Calculated properties

formula; symmetry; system; method; remark; calculated bandgap energy [eV]
Cu0.333Ag2.667AsS4; Pmn21; random solid solution; hybrid DFT (HSE06); -; 1.48
Lu0.5Y0.5NiO3; P21/c; random solid solution; hybrid DFT (HSE06); -; 1.16
Ba2Sn0.889Zr0.111O4; I4/mmm; random alloy; hybrid DFT (HSE06); -; 4.52
Ba4GeAsP3; P-43n; random solid solution; hybrid DFT (HSE06); -; 1.58
Zn2V1.5P0.5O7; C2/m; random alloy; hybrid DFT (HSE06); -; 3.82
Gd0.5Bi1.5Sn2O7; Fd-3m; random solid solution; hybrid DFT (HSE06); The cell didn't keep the structure that is given, since the atoms of one kind of site moved 0.29 Å together, so its values are those of a distorted form; 4.29
GdAl0.875Sc0.125O3; Pnma; random alloy; hybrid DFT (HSE06); -; 6.78
Zr4CN; I41md; -; DFT (r2SCAN); -; 0.00
SrSb2F12; C2; -; r²SCAN+rVV10; -; 5.78
Sc2Ge1.5Si0.5O7; C2/m; random solid solution; hybrid DFT (HSE06); -; 6.48
YV0.625Al0.375O3; Pnma; random solid solution; hybrid DFT (HSE06); -; 2.47
Sc1.25Lu0.75O3; Ia-3; random solid solution; hybrid DFT (HSE06); -; 5.82